DFT results

the reaction 1/2 [IrCl3]2(g) + 1/2 B2H6(g) → Ir(s) + BCl3(g) + 3/2 H2(g) was studied in rev-vdW-DF2 (remark: this method missed its lab check, putting depositions too far uphill), where its ΔEel for the reaction equals -3.30 eV, its free energy change of the reaction at 200 °C, 1 bar of each gas equals -4.31 eV, its free energy change of the reaction at 300 °C, 1 bar of each gas equals -4.48 eV and its free energy change of the reaction at 400 °C, 1 bar of each gas equals -4.65 eV. Within rev-vdW-DF2, the reaction Mo(PhMe)2(g) + 3 (CH3)3CNH2(g) → Mo(s) + 3 CH3C(CH2)CH3(g) + 3 CH3CN(g) + 4 C2H4(g) (remark: this method missed its lab check, putting depositions too far uphill) is found to have a ΔEel for the reaction of 6.60 eV, a free energy change of the reaction at 200 °C, 1 bar of each gas of 0.74 eV, a free energy change of the reaction at 300 °C, 1 bar of each gas of -0.34 eV and a free energy change of the reaction at 400 °C, 1 bar of each gas of -1.41 eV. the reaction 8 Al(CH3CH(CH2)CH3)3(g) + TaCl5(g) → Al3Ta(s) + 5 Al(CH3CH(CH2)CH3)2Cl(g) + 14 CH3C(CH2)CH3(g) + 7 H2(g) was studied in r2SCAN+rVV10//rev-vdW-DF2 (remark: this method missed its lab check, putting depositions too far uphill), where its ΔEel for the reaction equals 7.46 eV, its free energy change of the reaction at 200 °C, 1 bar of each gas equals -6.68 eV, its free energy change of the reaction at 300 °C, 1 bar of each gas equals -9.21 eV and its free energy change of the reaction at 400 °C, 1 bar of each gas equals -11.75 eV. Within optB88-vdW//rev-vdW-DF2, the deposition of solid Ru from RuO4 vapor and 4/5 equiv of gaseous Si2H6 with 8/5 SiO and 12/5 H2O as gaseous byproducts (remark: this method missed its lab check, putting depositions too far uphill) is found to have a ΔEel for the reaction of -4.23 eV, a free energy change of the reaction at 200 °C, 1 bar of each gas of -5.48 eV, a free energy change of the reaction at 300 °C, 1 bar of each gas of -5.80 eV and a free energy change of the reaction at 400 °C, 1 bar of each gas of -6.12 eV. the reaction Co(CO)3(NO)(g) + Al(CH3)3(g) → CoAl(s) + HCN(g) + 4 CO(g) + 2 H2(g) + CH4(g) was studied in RPBE//rev-vdW-DF2 (remark: this method missed its lab check, putting depositions too far uphill), where its ΔEel for the reaction equals 2.12 eV, its free energy change of the reaction at 200 °C, 1 bar of each gas equals -1.94 eV, its free energy change of the reaction at 300 °C, 1 bar of each gas equals -2.67 eV and its free energy change of the reaction at 400 °C, 1 bar of each gas equals -3.39 eV. the deposition of WSi2(s) from WO2Cl2(g) and 12 SiHCl3(g), releasing 8 SiCl4(g), 2 SiCl3OH(g) and 5 H2(g) was studied in optB88-vdW//rev-vdW-DF2 (remark: this method missed its lab check, putting depositions too far uphill), where its ΔEel for the reaction equals -2.68 eV, its free energy change of the reaction at 200 °C, 1 bar of each gas equals -2.79 eV, its free energy change of the reaction at 300 °C, 1 bar of each gas equals -2.82 eV and its free energy change of the reaction at 400 °C, 1 bar of each gas equals -2.84 eV. the reaction RhH(PF3)4(g) + AlH3(N(CH3)3)(g) → RhAl(s) + N(CH3)3(g) + 4 PF3(g) + 2 H2(g) was studied in RPBE//rev-vdW-DF2 (remark: this method missed its lab check, putting depositions too far uphill), where its ΔEel for the reaction equals -0.79 eV, its free energy change of the reaction at 200 °C, 1 bar of each gas equals -4.47 eV, its free energy change of the reaction at 300 °C, 1 bar of each gas equals -5.17 eV and its free energy change of the reaction at 400 °C, 1 bar of each gas equals -5.85 eV. Within RPBE//rev-vdW-DF2, the reaction Ru(cymene)(chd)(g) → Ru(s) + 21/2 C(s) + 11/2 CH4(g) (chd: 1,3-cyclohexadiene, cymene: p-cymene) (remark: this method missed its lab check, putting depositions too far uphill) is found to have a ΔEel for the reaction of -4.89 eV, a free energy change of the reaction at 200 °C, 1 bar of each gas of -7.99 eV, a free energy change of the reaction at 300 °C, 1 bar of each gas of -8.55 eV and a free energy change of the reaction at 400 °C, 1 bar of each gas of -9.10 eV. the reaction NbI5(g) + 17/3 SiH4(g) → NbSi2(s) + 2/3 SiHI3(g) + 3 SiH3I(g) + 13/2 H2(g) was studied in optB88-vdW//rev-vdW-DF2 (remark: this method missed its lab check, putting depositions too far uphill), where its ΔEel for the reaction equals -1.38 eV, its free energy change of the reaction at 200 °C, 1 bar of each gas equals -3.44 eV, its free energy change of the reaction at 300 °C, 1 bar of each gas equals -3.83 eV and its free energy change of the reaction at 400 °C, 1 bar of each gas equals -4.23 eV. Within rev-vdW-DF2, the reaction Rh(hfac)(CO)2(g) + Zn(C2H5)2(g) → Rh(s) + Zn(C2H5)(hfac)(g) + 1/2 C2H4(g) + 1/2 C2H6(g) + 2 CO(g) (hfac: hexafluoroacetylacetonate) (remark: this method missed its lab check, putting depositions too far uphill) is found to have a ΔEel for the reaction of 0.47 eV, a free energy change of the reaction at 200 °C, 1 bar of each gas of -1.01 eV, a free energy change of the reaction at 300 °C, 1 bar of each gas of -1.30 eV and a free energy change of the reaction at 400 °C, 1 bar of each gas of -1.58 eV. Within rev-vdW-DF2, the reaction ScCp3(g) + 3 Al(CH3CH(CH2)CH3)3(g) → Al3Sc(s) + 3 CpH(g) + 3 CH3CH(CH3)CH3(g) + 6 CH3C(CH2)CH3(g) (remark: this method missed its lab check, putting depositions too far uphill) is found to have a ΔEel for the reaction of 3.43 eV, a free energy change of the reaction at 200 °C, 1 bar of each gas of -2.98 eV, a free energy change of the reaction at 300 °C, 1 bar of each gas of -4.21 eV and a free energy change of the reaction at 400 °C, 1 bar of each gas of -5.43 eV. the reaction NiCp(NO)(g) + 6 SiH2Cl2(g) → NiSi2(s) + CpH(g) + 4 SiHCl3(g) + 7/2 H2(g) + NO(g) was studied in r2SCAN+rVV10//rev-vdW-DF2 (remark: this method missed its lab check, putting depositions too far uphill), where its ΔEel for the reaction equals -0.77 eV, its free energy change of the reaction at 200 °C, 1 bar of each gas equals -2.04 eV, its free energy change of the reaction at 300 °C, 1 bar of each gas equals -2.27 eV and its free energy change of the reaction at 400 °C, 1 bar of each gas equals -2.52 eV.